First-principles data

Crystal  Method  Memory window [V]
N–Nb pair (3-fold coordinated N) in 6-nm-thick HfO2 on top of 3.5-nm-thick SiO2  Ours   (r2SCAN, Freysoldt)  2.00